Calculated properties

the reaction CH2CHCH* + O* → CH2CHC* + OH* on Ir(211)
functional: rev-vdW-DF2
remark: this method missed its lab check; a much lower path may exist
energy barrier measured from the isolated adsorbed reactants: 1.89 eV

reaction Ru(C6H6)(tmm)* + O* → Ru(tmm)* + cyclo[CH(O)CHCHCHCHCH]* on Ru(0001), tmm: trimethylenemethane
functional: rev-vdW-DF2
remark: this method missed its lab check; only an estimate, as no saddle converged
energy barrier measured from the isolated adsorbed reactants: 1.44 eV

reaction HCOOH* + F* → HCOO* + HF* on the Mo(110) surface
functional: r²SCAN+rVV10//rev-vdW-DF2
remark: the same calculation in rev-vdW-DF2 missed its lab check; the top lies below the separated reactants or products
energy barrier measured from the isolated adsorbed reactants: 0.43 eV

reaction C$_2$H$_5$* + O* → C$_2$H$_4$* + OH* on the Rh(211) surface
functional: rev-vdW-DF2
remark: this method missed its lab check
energy barrier measured from the isolated adsorbed reactants: 1.13 eV